DFT results

When the (001) face of Al2Ga [C2/c] (4.6 Å thick film) is calculated with LDA, the theoretical bandgap energy is 0.00 eV.
When HfS3 [P21/m] is calculated with r2SCAN+D3(BJ), the mean interlayer distance is 8.876 Å.
When the neutral O_i defect in Mg2Sr [P63/mmc] (Mg-rich environment, 36 atoms per supercell) is calculated with MACE-MPA-0 (machine-learned potential), the energy of formation is -4.72 eV.
When a sheet of GeSb2SeTe3 [R3m] (1L nanosheet) is calculated with optB88-vdW (remark: doubtful), the E_vac − E_VBM is 5.48 eV.